Computed values

Within GAM, Sc2Cu2Zn3 (C2/m) is found to have an electronic DOS in a window of about ±0.4 eV centered on the Fermi energy of 0.585 states/eV per atom.
Sc9HfAl2 (P4/mmm) was studied in TPSS, where its electronic DOS in a window of about ±0.4 eV centered on the Fermi energy equals 1.321 states/eV per atom.
Substitutional Cu on the Pt site (site 2 of 3) in Pt5Al (C2/m) (substitution level 1/30) was studied in HSE, where its electronic DOS in a window of about ±0.4 eV centered on the Fermi energy equals 0.557 states/eV per atom.
Within DFT-LDA, substitutional W on the Ti site in TiNb2TaC4 (P4/mmm) (with 25% tungsten) is found to have an electronic DOS in a window of about ±0.4 eV centered on the Fermi energy of 0.353 states/eV per atom.